Computed values

Compound	Space group	Theory	Result
SrMg2Sn2O7	I4/mmm	DFT-r2SCAN	atomic volume 12 Å³/atom
tetragonal Fe2CoPt	P4/mmm, no. 123	DFT-r2SCAN	DOS at the Fermi level (SOC included) 0.47 per eV per atom; spin-orbit-corrected cohesive energy E_coh 4.96 eV/atom
monoclinic Ag2HfAs2O6	C2/m, no. 12	DFT-r2SCAN	Ag 4d PDOS per atom integrated over occupied states 9.8; band center ε_4d − E_VBM of occupied Ag states -3.18 eV; Hf 5d PDOS per atom integrated over occupied states 1.7; band center ε_5d − E_VBM of occupied Hf states -4.33 eV; As 4s PDOS per atom integrated over occupied states 1.0; band center ε_4s − E_VBM of occupied As states -8.44 eV
tetragonal Rb2AgNbO4	I-4, no. 82	DFT-r2SCAN	energy separation ΔE to the next valence band 0.73 eV
rhombohedral NaGdTe2	R-3m, no. 166	r2SCAN+rVV10	electron band mass 0.55 m₀
Rh3InAl2	P4/mmm	DFT-r2SCAN	ωp 5.02 eV; Fermi-surface rms average of vF 7.05 ×10⁵ m/s; ρ·λ 15.3 ×10⁻¹⁶ Ω m²; ħω_p,min 4.89 eV; max. plasma freq. 5.28 eV; ρ × λ (best axis) 11.9 ×10⁻¹⁶ Ω m²
MnPd3In	C2/c	DFT-r2SCAN	atomic volume 16 Å³/atom
Ba3Ir(CN)3	P63/m	DFT-r2SCAN	G 21.7 GPa; elastic modulus 57.7 GPa; Poisson's ratio (μ) 0.33; crystallographic density Dx 5.26 g/cc; inverse volume compressibility 55.2 GPa; universal anisotropy index (5G_V/GR + KV/KR − 6) 0.94
rhombohedral Sc8As3Se4S	R-3m, no. 166	DFT-r2SCAN	average atomic basin volume of scandium from Bader analysis 11.2 Å³; average atomic basin volume of arsenic from Bader analysis 29.4 Å³; average atomic basin volume of selenium from Bader analysis 29.6 Å³; average atomic basin volume of sulfur from Bader analysis 26.0 Å³
hexagonal LaPdP	P63/mmc, no. 194	DFT-r2SCAN	optical reflectivity R at 450 nm 40 %; optical reflectivity R at 550 nm 46 %; optical reflectivity R at 633 nm 50 %; optical reflectivity R at 650 nm 50 %
tetragonal NiGe4	I4/mmm, no. 139	DFT-r2SCAN	atomic volume 17 Å³/atom
tetragonal NbMo2	I4/mmm, no. 139	DFT-r2SCAN	shortest Mo–Mo distance 2.73 Å; minimum Nb–Mo interatomic distance 2.79 Å